First-principles data

| formula | space group | case | method | remark | binding energy to the dislocation (positive if they attract, Fermi level at mid-gap, charge +1 at the core and +2 in the bulk) [eV] | binding energy to the dislocation (positive if they attract, charge +2) [eV] | binding energy to the dislocation (positive if they attract, charge +1) [eV] |
|---|---|---|---|---|---|---|---|
| cubic Si (silicon) | Fd-3m | magnesium interstitial at the Lomer edge dislocation, Burgers vector 1/2⟨110⟩, line along ⟨110⟩, glide plane (001), core structure: 5/7 ring, one defect per 15.4 Å of line | HSE06 on r2SCAN geometries | the same calculation in r2SCAN missed its lab check; the crystal between the cell's cores is strongly sheared | 0.95 | 0.78 | 1.30 |